Computed values

crystal, case, method, remark, ¹⁷O NMR quadrupolar coupling parameter C_Q [MHz]
amorphous InGaZnO4 (cooled at 3 K/ps), "O atom (bonded to 1 In, 1 Ga and 2 Zn at 1.92 to 2.17 Å), defect-free, quenched sample 1", HSE06 on r²SCAN geometries, such values missed their lab check; a learned potential made the glass, 1.97